DFT results

ScIrCoGa (F-43m), Zr_Sc center, site fraction 1/8 by PET-OMat-S (machine-learned potential) -> substitution energy E_sub -0.06 eV
Heusler Co2FeSi, Al_Co center, site fraction 1/16 by DFT-r2SCAN -> substitution energy E_sub 1.83 eV
Föppl-structure LiO, Be_Li center (site 2 of 2), site fraction 1/16 by DFT (LDA) (remark: doubtful: it includes the strain energy of another functional's geometry) -> substitution energy E_sub -0.94 eV
Sb4Te3 (R-3m), Cr_Sb center (3-fold site), site fraction 1/16 by DFT-PBEsol -> substitution energy E_sub 1.51 eV
Zr3Au2In (P4/mmm), W_Zr center (next to 4 Au, 4 In and 4 Zr), site fraction 1/12 by DFT-HSE06 (remark: doubtful) -> substitution energy E_sub 2.38 eV
Pb3TiSn2O9 (P3m1), Bi_Pb center (site 3 of 3), site fraction 1/6 by DFT-r2SCAN -> substitution energy E_sub 2.06 eV
La2O3 (R-3), Y_La center (site 2 of 3), site fraction 1/12 by DFT-PBEsol -> substitution energy E_sub -0.46 eV
In3GaAsSb3 (R3m), Pb_In center (next to 3 As and 1 Sb), site fraction 1/12 by r2SCAN+SOC -> substitution energy E_sub 1.12 eV
Sc2Ir6B (Fm-3m), Nb_Sc center, site fraction 1/8 by DFT-r2SCAN -> substitution energy E_sub 0.27 eV
Nb3Se4 (P63/m), Co_Nb center, site fraction 1/12 by SOGGA (remark: doubtful: it includes the strain energy of another functional's geometry) -> substitution energy E_sub 2.01 eV
YPt3As (I4mm), Au_Pt center (8-fold site), site fraction 1/15 by optB88-vdW (remark: doubtful: it includes the strain energy of another functional's geometry) -> substitution energy E_sub 0.81 eV
tetragonal zircon BiVO4 (I41/amd), H_O center, site fraction 1/24 by DFT-PBEsol -> substitution energy E_sub 4.30 eV